Calculated properties

compound & symmetry & system & functional & remark & isotropic ⁷³Ge hyperfine constant [MHz] & ⁷³Ge anisotropic hf coupling A$_{aniso}$ (A∥ = A$_{iso}$ + 2A_aniso) [MHz] \\
\hline
diamond-cubic Ge & Fd-3m & In on Ge's site next to a vacancy of Ge, at the measured lattice, charge -2, spin 1/2, about C2h symmetry, nucleus: Ge with 4 Ge at 2.44 to 2.45 Å, 4.13 Å from the atom with the most spin, mean of 4 alike, the higher in isotropic coupling's size of 2 such & PBEsol on HSE06 geometries & probably depends on the cell's size; sensitive to the k-mesh; the isotropic part lacks core polarization & -2.68 & -0.85 \\
zinc blende SiGe & - & Pd$_\text{Si}$ defect, an ordered alloy, charge -1, spin 1/2, about C1 symmetry, nucleus: Ge with 3 Si at 2.36 to 2.40 Å and 1 Pd at 2.39 Å, 2.39 Å from the atom with the most spin & r2SCAN on HSE06 geometries & not the lowest state that a search found; the ground state is unsure; sensitive to the k-mesh; rough, as it's sensitive to the k-mesh; the isotropic part lacks core polarization & -24.9 & -4.36 \\